First-principles data

(101̄0) Ag₂IrY₃ surface [P3̄m1], 17.1 Å thick film / r2SCAN meta-GGA / calculated band gap Eg 0.00 eV
MoRhPt [I4mm], (110) surface, 3.9 Å film / HSE06 hybrid DFT / calculated band gap Eg 0.00 eV
Lu₂O₂Se (lutetium oxyselenide) [P3̄m1] / HSE12 / calculated band gap Eg 3.37 eV
As₆Os₇Ru₂ [R3] / r2SCAN meta-GGA / calculated band gap Eg 0.00 eV
Cu2O [Cmcm], (100) surface, 5.5 Å film / GGA-PBEsol / calculated band gap Eg 0.23 eV [measured: bulk Cu2O (phase not stated): band gap 2.0 eV (direct, approximate value)]
KCl₃ (potassium trichloride) [P1̄] / HSE06 hybrid DFT / calculated band gap Eg 3.98 eV
Mg6AgAl [I4/mmm], (100) surface, 11.2 Å film / DFT-LDA / calculated band gap Eg 0.00 eV
(1 0 0) IrLaPRhSn surface [P4/nmm], 6.2 Å thick film / r2SCAN+SOC / calculated band gap Eg 0.00 eV